rhombohedral ordered Sn1.5Ge0.5O3 (space group R3) by r²SCAN => average volume per atom 16.6 A^3/atom